First-principles data

With HSE06, we obtain for Zr2Ti4CuAgN2 [I4/mmm] an enthalpy of formation of -0.80 eV per atom.
With MS0, we obtain for Be2 Cd2 S1 Te3 [P-4m2] an enthalpy of formation of -0.46 eV per atom.
With r²SCAN, we obtain for Li4 N2 Sr1 [I41/amd] an enthalpy of formation of -0.57 eV per atom.
Calculations on C1 Nb2 Pb1 [P63/mmc] with GGA-PBEsol yield an enthalpy of formation of -0.37 eV per atom.
Calculations on Os1 Y1 [P63/mmc] with LDA yield an enthalpy of formation of -0.11 eV per atom.
With LDA, we obtain for Cd1 Se3 Te1 Zn3 [P3m1] (remark: doubtful: it includes the strain energy of another functional's geometry) an enthalpy of formation of -0.51 eV per atom.
With HSE06, we obtain for InGa4AsSb4 [R3m] (remark: doubtful: it includes the strain energy of another functional's geometry) an enthalpy of formation of -0.24 eV per atom.
With WC, we obtain for Mg1 Si2 Sr1 Zn1 [I-4m2] an enthalpy of formation of -0.34 eV per atom.
With r²SCAN, we obtain for I6 In1 Na2 Y1 [R3] an enthalpy of formation of -1.48 eV per atom.
Calculations on As5 B2 Ga3 [Imm2] with r²SCAN+rVV10 (remark: doubtful: it includes the strain energy of another functional's geometry) yield an enthalpy of formation of -0.18 eV per atom.
With r²SCAN, we obtain for RbK2Bi [Fm-3m] an enthalpy of formation of -0.51 eV per atom.
Calculations on Ga1 In1 Sb2 [Cm] with GGA-PBEsol yield an enthalpy of formation of -0.07 eV per atom.
Calculations on BaPdGa [P4/nmm] with GGA-PBEsol yield an enthalpy of formation of -0.61 eV per atom.
With SevenNet-l3i5 (machine-learned potential), we obtain for Cd1 Mg1 Te2 [Pmn21] an enthalpy of formation of -0.67 eV per atom.
With HSE06, we obtain for Cl4 K1 Pd1 Rb1 [Pmmm] an enthalpy of formation of -1.56 eV per atom.
Calculations on Cu1 H4 Sr1 [I4/mcm] with SevenNet-l3i5 (machine-learned potential) yield an enthalpy of formation of -0.12 eV per atom.
With GGA-PBEsol, we obtain for Co1 Ga1 Hf1 Ru1 [F-43m] an enthalpy of formation of -0.58 eV per atom.
Calculations on As1 Na1 O6 Ti2 [C2/m] with MACE-MPA-0 (machine-learned potential) yield an enthalpy of formation of -2.42 eV per atom.
With HSE06, we obtain for Cr1 Mo3 Ta1 Zr1 [R3m] an enthalpy of formation of 0.13 eV per atom.
With optB86b-vdW, we obtain for Hf2 Ni1 Rh1 [P4/mmm] an enthalpy of formation of -0.64 eV per atom.
With HSE06, we obtain for Cd1 Sb2 Sr2 [Cmc21] an enthalpy of formation of -0.98 eV per atom.
Calculations on Co2 Ga2 Sr1 [I4/mmm] with r²SCAN yield an enthalpy of formation of -0.14 eV per atom.
With GGA-PBEsol, we obtain for Co2 Ge1 In2 [P-3m1] an enthalpy of formation of -0.10 eV per atom.
Calculations on SrZn2GaGe [Imm2] with GGA-PBEsol yield an enthalpy of formation of -0.39 eV per atom.